At the r²SCAN level, Pd6Zn5Al (Immm) shows an E$_{form}$ of -0.65 eV atom⁻¹.
According to r²SCAN, tetragonal intermetallic V$_5$FeIr$_4$ (P4/mmm, No. 123) has an ε′(633 nm) of 6.7 and an imaginary part of the relative permittivity at 633 nm of 31.
According to r²SCAN, orthorhombic intermetallic Mg$_5$Rh$_6$Sn (Cmmm, No. 65) has a D(E$_F$) of 0.35 per eV per atom.
At the r²SCAN level, tetragonal intermetallic In$_4$Ga$_5$ (I4/mmm, No. 139) shows an ε′(633 nm) of -49 and an imaginary part of the relative permittivity at 633 nm of 21.
According to r²SCAN, monoclinic La₂WCrC₃ (#8) has a La 5d orbital occupancy per atom of 2.2, a La 4f orbital occupancy per atom of 0.2, a centroid of the occupied La 4f PDOS (E$_F$ = 0) of -2.01 eV, a W 5d orbital occupancy per atom of 4.6, a Cr 3d orbital occupancy per atom of 4.9 and a centroid of the occupied Cr 3d PDOS (E$_F$ = 0) of -2.40 eV.
At the r²SCAN level, cubic intermetallic Ta$_3$Al (Pm$\bar{3}$n, No. 223) (remark: metallic, and in good metals electrons carry most of the heat) shows a bulk-to-shear modulus ratio of 4.87, a v$_l$ of 4.17 km/s, a v$_t$ of 1.67 km/s, a Debye-averaged speed of sound of 1.89 km/s, a characteristic Debye temperature Θ of 218 K and a minimum lattice thermal conductivity of 0.62 W m⁻¹ K⁻¹.
According to r2SCAN+rVV10, tetragonal bismuth copper gallium selenide (BiCu$_2$GaSe$_4$) (I$\bar{4}$2m, No. 121) has a calculated E$_g$ (direct) of 0.84 eV and a calculated E$_g$^SOC of 0.16 eV.
According to r²SCAN, LaPtCuIn2 (P4/nmm) has a width of the hyperbolic region of 0.00 eV and a ⟨ε$_2$^inter⟩ (800–2500 nm) of 33.
At the r²SCAN level, PbC4O4 (I41/amd) shows a bulk modulus B of 57 GPa.
At the r²SCAN level, monoclinic molybdenum aluminum silicide (Mo$_3$Al$_2$Si$_4$) (C2, No. 5) shows a Bader volume averaged over Mo sites of 17.3 Å³, a Bader volume averaged over Al sites of 6.2 Å³ and a Bader volume averaged over Si sites of 15.2 Å³.
According to r2SCAN+U shifted to the HSE06 gap, monoclinic manganese aluminum tungsten oxide (MnAlW$_2$O$_8$) (Pc, No. 7) has a calculated onset energy in excess of the band gap E$_g$ of 0.11 eV, an absorption threshold for vertical transitions at α = 10 μm⁻¹ of 2.09 eV, a coefficient of direct absorption for 589 nm light of 10 per μm and an ideal solar cell efficiency for a 0.5 μm thick absorber with direct absorption only of 28.5 %.
At the r2SCAN+rVV10 level, monoclinic Cl$_6$H$_2$Rh (C2/c, No. 15) shows an effective mass of electrons of 16.00 m0.